Calculated properties

orthorhombic strontium silver copper silicide (SrAgCuSi2) in F222
functional: hybrid DFT (HSE06)
density of states within about 0.4 eV of the Fermi energy: 0.266 states/eV per atom
highest zone-center phonon frequency of the computed cell: 394.7 cm⁻¹